Ia-3 In2O3(100) on I4/mmm Ba4Sb2O(001) by r2SCAN+rVV10 with HSE06 band edges → valence band offset Ev(In₂O₃) − Ev(Ba₄Sb₂O) -3.03 eV, conduction band offset Ec(In₂O₃) − Ec(Ba₄Sb₂O) -1.38 eV